Computed values

PW91 gives wurtzite CdS [P63mc] a theoretical E_gap of 1.1 eV. Experimentally, it has a band gap of 2.4 eV (bulk).